Simulation summary

LaRhPdSbAs in #129 (-3% biaxial strain in the (001) plane) was studied in r²SCAN, where its strain component in the direction normal to (001) equals 3.373 %.
CaSr3Pd in I4mm (on the lattice of BaSr3Pd) was studied in PET-MAD-S 1.6 (machine-learned potential), where its G_VRH equals 8.96 GPa, its isotropic Young's modulus in the Voigt–Reuss–Hill (VRH) scheme equals 22.91 GPa, its elastic tensor component C11 equals 32.87 GPa, its elastic tensor component C12 equals 11.79 GPa, its elastic tensor component C13 equals 10.20 GPa and its elastic tensor component C33 equals 26.23 GPa.
Mg₅FeNi₂O₈ in #123 was studied in r²SCAN (remark: not the ground state), where its density of states N(E) averaged over approximately E_F ± 0.4 eV equals 0.134 states/eV per atom, its degree of spin polarisation around E_F equals -99.06 %, its G_VRH equals 106.5 GPa, its isotropic Young's modulus in the Voigt–Reuss–Hill (VRH) scheme equals 267.3 GPa, its elastic tensor component C11 equals 304.1 GPa and its elastic tensor component C12 equals 120.2 GPa.
Within HSE06, Hg₂Zn₂SeTe₃ in #115 is found to have a cell volume per atom of 30 Å3/atom.
C₄H₉Sb₇ in #11 was studied in r2SCAN+D3(BJ), where its calculated bandgap equals 0.0 eV.
Within r²SCAN, Pb₄MgSeTe₄ in #139 is found to have a calculated bandgap of 1.2 eV.
AuSn4InSb4 in P2 (at 6 GPa) was studied in PBEsol, where its density of states N(E) averaged over approximately E_F ± 0.2 eV equals 0.474 states/eV per atom.
Cd₃Mg₂Se₃Te₂ in #160 (at 4 GPa) was studied in SOGGA, where its density of states N(E) averaged over approximately E_F ± 0.2 eV equals 0.150 states/eV per atom.